Computed values

Compound	Space group	Case	Method	Remark	Result	expt.
(010)-oriented tantalum(V) oxide surface	Pmmn, orthorhombic	19.7 Å thick film	HSE06@PBE	-	calculated E$_{gap}$ 2.90 eV	bulk Ta2O5 (phase not stated): band gap 3.9 eV
rhombohedral Cd2AsBr	No. 160	-	LAK	doubtful: it includes the strain energy of another functional's geometry	formation energy per atom -0.56 eV per atom	-
CoWP	Pnma	(010) surface, 3.7 Å film	PBEsol	-	WF 4.64 eV	-
InB$_{2}$N$_{3}$	R$\bar{3}$c, rhombohedral	two-dimensional structure, layer count 2	PBE+D2	-	electron affinity (EA) 2.95 eV	-
BaReO$_{3}$	Pm$\bar{3}$m, cubic	Nb substituting for Re, 12.5% Nb substitution	WC	-	electronic density of states near the Fermi level (within about 0.4 eV) 0.503 states/eV per atom	-
(110)-oriented chalcopyrite cadmium germanium diarsenide surface	I$\bar{4}$2d, tetragonal	8.4 Å thick film	PBEsol+D3(BJ)	doubtful: it includes the strain energy of another functional's geometry	surface energy σ 0.87 J/m2	-
TaNb$_{5}$N$_{6}$	Pmm2, orthorhombic	neutral antisite Ta on the Nb sublattice (site 1 of 3), 24-atom simulation cell, with respect to the elemental phases	PBE	-	formation enthalpy 0.03 eV	-
(11$\bar{2}$0)-oriented ordered AlP$_{0.75}$Sb$_{0.25}$ surface	R3m, rhombohedral	9.9 Å thick film	PBEsol	-	surface energy σ 0.75 J/m2	-